DFT results

formula  space group  system  method  remark  result
bixbyite Sc₂O₃  -  molybdenum substitutional on scandium, site 8a, first shell 6 × O at 2.12 Å on average, μi = μi(elemental)  HSE06 hybrid DFT  a hybrid suits this metal reservoir poorly; not checked against measurements  defect formation enthalpy with the Fermi energy at midgap 4.95 eV; equilibrium charge state for a mid-gap Fermi level 1 e; formation energy (charge +3, Fermi level at VBM) -2.27 eV; formation energy (charge +2, Fermi level at VBM) -0.45 eV; formation energy (charge +1, Fermi level at VBM) 2.09 eV; formation energy (charge 0, Fermi level at VBM) 5.30 eV
Si(001) 2x1 (rest of the surface covered with Cl)  -  reaction SiCl4(g) → SiCl3* + Cl* (dissociative adsorption) at the two atoms of one dimer (bare Si and bare Si), lateral cell size 2.36 nm²  RPBE//r²SCAN+rVV10  r2SCAN+rVV10 missed its lab check on barriers  E_act (adsorbed reactants → TS) 0.70 eV; transition state energy ETS referenced to the non-interacting reactants 1.11 eV; activation energy of the backward reaction 1.72 eV; largest energy rise from any state to any later state along the reaction coordinate 1.11 eV
a shorted capacitor of polar (Pca21) Hf0.5Zr0.5O2 (001) between Mo(110) electrodes  -  8 cation planes thick, ordered alloy, bcc Mo strained to fit the film, abrupt single-domain model, polarization counted from cubic fluorite, with Al in place of all the outermost cations and 1/2 O removed for each outermost cation at its top interface, polarized toward the top interface  PBEsol on r²SCAN+rVV10 geometries  not checked against measurements  top-interface CBO shift from the stoichiometric-interface value -0.40 eV
transition state 2 of the Ge(GeH₃)(SiH₃)(OH)-SiH₃ + HF₂⁻ reaction in aqueous solution (Ge–Si scission, cluster model of SiGe)  -  3 further explicit waters, etchant at 1 mol/L, direct path with no adduct; at this point: 3 H transfers  B3LYP-D4/C-PCM  -  Ge(central)–Si(leaving) bond length 4.086 angstrom; imag. freq. (abs. value) 1093 cm-1
gaseous SnCp⁺  -  singlet, cation of: (cyclopentadienyl)tin  ωB97X-D3(BJ)  -  Hirshfeld partial charge on tin 0.70 e; Hirshfeld charge on the Cp ligand 0.30 e
Mo_3 on tetragonal W₂N (β-Mo₂N type), clean (001) surface  -  lowest-energy isomer identified, without surface reaction  r²SCAN+rVV10  this method missed its lab check; rests on an intact structure that is metastable against reacting with the surface; the slab's magnetism may be an artefact; the surface is metastable, as it has a lower form  binding energy per atom relative to isolated adatoms (positive = bound) 0.54 eV; adatom detachment energy (one atom, final state an isolated adatom) 1.16 eV; energy per atom above the bulk-metal reference 1.28 eV; average energy per atom needed to remove all atoms of the cluster from the surface to vacuum as free atoms 4.71 eV
electron-induced dipolar dissociation (DD) of an isolated BBr molecule into B⁺ and Br⁻  -  -  PBE0-D3(BJ)//ωB97X-D3(BJ)  not checked against measurements  thermodynamic energy threshold E_thr at 0 K 9.79 eV
stack of orthorhombic HfO2(100) on amorphous Al2O3  -  interface no. 1  r2SCAN meta-GGA  one small model of the interface; the same calculation in HSE06 missed its lab check  valence band offset (VBM of orthorhombic HfO2 less that of amorphous Al2O3) -0.40 eV; conduction band offset (CBM of amorphous Al2O3 less that of orthorhombic HfO2) -0.11 eV
bare (100) face of TiN  -  reaction SiMe2(nBu)(NMe2) → C8H20NSi* + H* (by C-H scission, with the H going to the surface's N; SiMe2(nBu)(NMe2) = butyl(dimethylamino)dimethylsilane), slab cell with a surface area of 1.16 nm²  rev-vdW-DF2//r²SCAN+rVV10  r2SCAN+rVV10 missed its lab check on barriers; crowded by its periodic images  surface reaction barrier starting from the adsorbed state 1.16 eV; ΔETS (vs. separated reactants) -0.08 eV
ZrN (100) surface, no adsorbates  -  etch step Cl2(g) → 2 Cl (each on 1 Zr) (Cl2 breaking its Cl-Cl bond), A = 1.36 nm² per surface cell  RPBE//r²SCAN+rVV10  not checked against measurements; its electronic state is in doubt  reaction energy referenced to the separated reactants -5.89 eV
Ru(Me-amd)(CO)2 adsorbed on Ru/Si-terminated CsCl-type RuSi(110)  -  Me-amd: N,N'-dimethylacetamidinate  rev-vdW-DF2  -  q_Bader(ads) -0.73 e; work-function difference between the surface with and without the adsorbate, one adsorbate per 1.7 nm² -0.55 eV; maximum harmonic vibrational wavenumber of the adsorbate 3069 cm-1
the reaction CH2C(CH2)NH2* → CH2C(CH2)NH* + H* on Ni-terminated δ-Ni2Si(100) (axes b < a < c)  -  -  optB88-vdW//rev-vdW-DF2  the same calculation in rev-vdW-DF2 missed its lab check  barrier height from the adsorbed reactant to the transition state 1.38 eV
a-Ga₂O₃ with interstitial H  -  mean of the values at the individual sites  HSE06 hybrid DFT  a learned potential made the glass; probably too shallow; leaves out levels buried in the valence band, so may be too shallow  position of the filled H Kohn–Sham state relative to the CBM at charge -1 -2.99 eV
an O vacancy near the interface of amorphous HfO2 on amorphous SiO2  -  2.0 Å into the amorphous HfO2 from interface 1, total charge 0, reaction: among the atoms of the O vacancy + H2, a step that breaks Hf-H, Hf-O, Hf-H, Hf-O, Hf-O and Hf-H and forms Hf-O, Hf-H, Hf-O, Hf-O, Hf-O, Hf-O, Hf-H, Hf-H and O-Si  HISS  one path at one site in one model; a more direct path may be much lower; may include a change elsewhere in the stack; the start differs between HSE06 and r2SCAN; not checked against measurements  energy barrier from the initial state to the transition state 0.27 eV
SiO₂ (amorphous, OH surface density 4.1/nm²)  -  etch step (*O)2SiF2 + H2O(g) + H2O(g) → (*O)SiF2(OH) + *OH + H2O(g) (H2O breaking the Si-O back bond, with a second H2O as the proton's relay; once the site has reacted with 1 HF), fourfold-coordinated Si, initially 1.57/1.58 Å from its F neighbors and 1.60/1.61 Å from its O neighbors, 1.61 Å bond dissociates, 1.45 nm² simulation cell  r²SCAN+rVV10  one patch of a glass that a learned potential made; one site of one small amorphous model; the surface is metastable, as it has a lower form  Si-O distance at the transition state (a bond that the reaction forms) 1.67 Å; O-H distance at the transition state (a bond that the reaction forms, shorter of two) 1.03 Å; O-H distance at the transition state (a bond that the reaction forms, longer of two) 1.30 Å; O-H distance at the transition state (a bond that the reaction breaks, shorter of two) 1.14 Å; O-H distance at the transition state (a bond that the reaction breaks, longer of two) 1.54 Å; scissile Si–O bond length in the transition structure 1.86 angstrom
LiNi2Si  Fm-3m  (001) top surface, current in that plane and perpendicular to [110], single crystal with fully diffuse surfaces  r²SCAN + a Boltzmann size-effect model  not checked against measurements; its bulk resistivity comes from a calculation that missed its lab check  electrical resistivity at T = 295 K for a square cross-section interconnect line with 5 nm width 20.7 uOhm cm; electrical resistivity at T = 295 K for a square cross-section interconnect line with 10 nm width 13.6 uOhm cm; electrical resistivity at T = 295 K for a square cross-section interconnect line with 20 nm width 9.95 uOhm cm
neutral Si atom interacting with a neutral V atom in vacuum  -  head-on impact, CM-frame energies, lowest electronic state obtained  scalar-relativistic r²SCAN  not checked against measurements  minimum approach distance at an energy of 300 eV 0.673 angstrom; minimum approach distance at an energy of 1000 eV 0.440 angstrom; minimum approach distance at an energy of 3000 eV 0.288 angstrom
fluorite CaF₂  -  antimony substitutional on calcium  r2SCAN meta-GGA  this charge state isn't settled  on-site magnetic moment of Sb in the -2 charge state, integrated over the PAW sphere 0.35 μB
bare (110) face of RuAl  -  surface Ru atom (bonded to H, 6 Al and 4 Ru, and to C of the adsorbate; 0.1 Å above the adsorbate-free surface's top heavy atom; one of 2 alike) beside reacted GaMe3 (split into CH3Ga (on Ru), CH3 (on Ru) and CH3 (on Al and Ru)), adsorbate coverage of 1.00 per nm²  PBEsol ΔSCF on r²SCAN+rVV10 geometries  its lab check passed, but had no case like this; its calibration, in a metal, may not carry over; other products may be lower  Ru 3d5/2 BE (vs. EF, one-point calibration to experiment) 278.78 eV
monoclinic HfO₂  -  tungsten substitutional on hafnium  r2SCAN meta-GGA  -  closest tungsten–oxygen distance, charge state -1 2.05 angstrom; distance of the W atom from the lattice site, charge -1 0.11 angstrom
monoclinic InGaZnO₄  P2/m, #10  oxygen self-interstitial, Ga and Zn ordered in rows, charge +1, spin 1/2, about Cs symmetry, nucleus: O with 1 O at 1.31 Å, 1 Ga at 2.04 Å and 1 In at 2.31 Å, part of the defect and with the most spin  r²SCAN on HSE06 geometries  the state is in doubt; in a test radical the isotropic part was over 25% off the all-electron value  ¹⁷O A_iso -58.4 MHz; ¹⁷O anisotropic hfi parameter (A∥ − a)/2 -77.4 MHz
free-standing rs-MgO(210) (bulk space group Fm-3m, thickness of 16 cation layers)  -  2×1 slab, coverage of 2 HF per 39 Å² on each face  r²SCAN+rVV10  not checked against measurements  cation interlayer relaxation Δd_7,8 vs. bulk (counted from the surface inward, top and bottom averaged) -0.5 %; cation interlayer relaxation Δd_8,9 vs. bulk (counted from the surface inward, top and bottom averaged) 0.5 %
amorphous Ga-Zn oxide (Ga:Zn = 5:1)  -  O atom (bonded to 2 Ga and 1 Zn; 3.12 Å from the defect) at an O vacancy (charge +2; the missing O was bonded to 3 Ga and 1 Zn; nearest metals Ga at 1.9 Å, Zn at 2.4 Å, Ga at 2.4 Å, Ga at 2.5 Å and Ga at 3.2 Å)  r2SCAN meta-GGA  not checked against measurements; a learned potential made the glass; without the cell's charged background, about 0.2 eV higher per unit of positive charge; with the core hole its sign may differ  O 1s binding energy shift in the initial-state approximation, relative to the O mean in the pristine film 0.34 eV; ΔEB(O 1s, initial state) with respect to the same site in the defect-free cell 0.44 eV
gas-phase ion-pair formation e⁻ + BBr3(SMe2) → BBr3⁻ + Me2S⁺ + e⁻  -  -  CCSD(T)//ωB97X-D3(BJ)  not checked against measurements  thermodynamic energy threshold E_thr at 0 K 8.58 eV
gaseous MoO2  -  name: molybdenum dioxide  PBE0-D3(BJ)//ωB97X-D3(BJ)  the singlet is spin-contaminated, so the true gap is probably about twice this  singlet–triplet electronic energy gap (ES − ET) 0.26 eV
amorphous phase of In-Ga-Zn-O with 2:1:3 cation stoichiometry  -  O atom (bonded to 1 Ga and 2 Zn; 3.12 Å from the defect) at an O vacancy holding one H (charge +1; as H on metal; the missing O was bonded to 1 In, 1 Ga and 2 Zn; nearest metals Ga at 1.8 Å, Zn at 2.0 Å, Zn at 2.4 Å, In at 2.6 Å and Zn at 3.5 Å)  HSE06 on r²SCAN geometries  such values missed their lab check; a learned potential made the glass  ¹⁷O C_Q -3.92 MHz
neutral Sr atom interacting with a neutral Nb atom in vacuum  -  lowest-energy state found, ratio of the interatomic potential to the unscreened nuclear repulsion  scalar-relativistic r²SCAN  not checked against measurements  Coulomb screening function at an internuclear distance of 0.3 Å 0.129; Coulomb screening function at an internuclear distance of 0.35 Å 0.101; Coulomb screening function at an internuclear distance of 0.4 Å 0.0811; Coulomb screening function at an internuclear distance of 0.45 Å 0.0660; Coulomb screening function at an internuclear distance of 0.5 Å 0.0524; Coulomb screening function at an internuclear distance of 0.6 Å 0.0344
(CH₃)₂NNH₂ on the mixed hafnium/nitrogen-terminated HfN (100) surface  -  -  RPBE//rev-vdW-DF2  the same calculation in rev-vdW-DF2 missed its lab check; the program warned about an electronic state  adsorbate binding energy (negative = attractive) -0.29 eV; formation energy relative to CH₄(g), NH₃(g) and H₂(g) 3.63 eV
amorphous In-Ga-Zn oxide (In:Ga:Zn = 2:2:1)  -  O atom (bonded to 1 In and 2 Ga; to 1 In and 3 Ga without the defect; 3.11 Å from the defect) at interstitial H (charge +1; as a hydroxyl; nearest metals In at 2.4 Å, In at 2.6 Å, Ga at 2.7 Å, In at 3.1 Å and In at 3.3 Å)  r2SCAN meta-GGA  such values missed their lab check; a learned potential made the glass; includes a lasting rearrangement of the glass  ¹⁷O C_Q 4.43 MHz; quadrupolar asymmetry 0.66
one Nb atom on free-standing graphene with a six-atom hole (one ring) whose 6 rim atoms are replaced by N  -  where it lands  r²SCAN+rVV10  -  Bader charge of Nb 1.52 e; minimum Nb–N distance 2.21 angstrom
Pt-substituted Ti(0001) (one host atom replaced in the top layer)  -  -  rev-vdW-DF2  magnetic, but relaxed without spin  z(Pt) − z(top atoms of clean surface) -0.11 angstrom; off-site displacement of Pt 0.31 angstrom; d_min(Pt–Ti) 2.62 angstrom; Bader charge on Pt -2.00 e; largest shift in a host atom's position 0.19 angstrom
SiO₂/Si(001) stack (structure 2)  -  Si atom (bonded to 1 H at 1.53 Å, 1 O at 1.75 Å and 3 Si at 2.34 to 2.53 Å; bonded to the added H; 2.3 Å into the Si from the interface) at a regular Si-Si bond with added H (charge -1; 1.6 Å into the Si from the interface) in a stack  r²SCAN ΔSCF on HSE06 geometries  atoms' shifts narrowly missed their lab check; one small model of the interface; the frozen core made Si's shifts 12% too large in test molecules  ΔEB(Si 2p) referenced to the mean EB inside the Si without the defect 0.07 eV